Simulation summary

1. CaPb₃ on top of ZnSe(001): r²SCAN with HSE06 band edges (remark: this method failed its lab check) n-type barrier height 1.09 eV, p-type barrier height 1.20 eV
2. a-Nd₀.₉Si₀.₁O₁.₅₅ on GaN: r²SCAN (remark: a learned potential made the glass) gate dielectric density 6.314 g/cm3, ε_inf (insulator) 3.924
3. cubic La₂Hf₂O₇(110) grown on cubic ScPdSb(110): r²SCAN+rVV10 with HSE06 band edges valence band lineup (La₂Hf₂O₇ measured from ScPdSb) -3.91 eV, conduction band lineup (La₂Hf₂O₇ measured from ScPdSb) 1.60 eV
4. MoIr₃ on top of GaN(10-10): r²SCAN with HSE06 band edges (remark: this method failed its lab check) n-type barrier height 1.35 eV, p-type barrier height 1.80 eV